DFT results

| crystal | case | theory | remark | density of atomic contacts across the interface between film-side Zr and electrode-side Ir [per nm²] | minimum d(Zr–Ir) across the interface (film Zr, electrode Ir) [angstrom] | avg. contact length, film Zr to electrode Ir [angstrom] |
|---|---|---|---|---|---|---|
| short-circuited IrO2(100)/Hf0.5Zr0.5O2(001)/IrO2(100) capacitor with a polar Pca2_1 film and O-terminated electrodes | 8 cation planes thick, ordered alloy, rutile IrO2 strained to fit the film, abrupt single-domain model, polarization counted from cubic fluorite, with 1/2 O added for each outermost cation at its top interface, polarized toward the top interface, at the interface that the polarization points toward | r2SCAN+rVV10 | not checked against measurements; an electrode reconstructed; the film reconstructed here | 5.0 | 3.10 | 3.27 |
| short-circuited Ir(111)/Hf0.5Zr0.5O2(111)/Ir(111) capacitor with the film in the ferroelectric Pca2_1 phase | 6 cation planes thick, ordered alloy, fcc Ir strained to fit the film, abrupt single-domain model, polarization counted from cubic fluorite, with 1 O removed for each outermost cation at its top interface, polarized toward the top interface, at the interface that the polarization points away from | r2SCAN+rVV10 | not checked against measurements | 13.3 | 3.03 | 3.36 |